Computed values

An O atom (bonded to 2 In and 2 Zn; to 3 In and 2 Zn without the defect; 2.28 Å from the defect) at an O vacancy (charge +2; the missing O was bonded to 1 In, 1 Ga and 1 Zn; nearest metals Ga at 2.1 Å, Zn at 2.1 Å, In at 2.2 Å, Ga at 3.1 Å and Ga at 3.3 Å) in amorphous In-Ga-Zn oxide (In:Ga:Zn = 3:2:1) was studied in HSE06 on r²SCAN geometries (remark: such values missed their lab check; a learned potential made the glass), where its ¹⁷O C_Q equals 1.97 MHz.